Crystal; Space group; Case; Functional; Remark; Net spin on the atom (in its Voronoi cell) [electrons]
4H-SiC; P63mc; Mg on Si's site next to Mg on Si's site, 4H polytype, charge -1, spin 3/2, on the hexagonal site of Si and the quasi-cubic site of Si, about C1 symmetry, nucleus: Mg with 4 C at 2.05 to 2.17 Å, part of the defect, 2.07 Å from the atom with the most spin; DD-PBE0 on HSE06 geometries; -; 0.089
HfO2; Pca21, no. 29; (Si(Hf)–Ta(Hf)) defect complex, charge -2, spin 1/2, about C1 symmetry, nucleus: Si with 3 O at 1.75 to 1.83 Å, part of the defect, 3.6 Å from the atom with the most spin; DD-PBE0 on HSE06 geometries; the electron may be partly the host's own; 0.001